Computed values

* CsRhMo2O8 (C2/m): HSE06 calculated energy band gap 3.0 eV